formula	space group	theory	volume [Å³ per atom]
monoclinic ordered Sn0.2Si0.8C	Cm	GFN1-xTB (tight binding)	11.7
tetragonal Ag4WO4	I4/mmm	DFT-LDA	13.3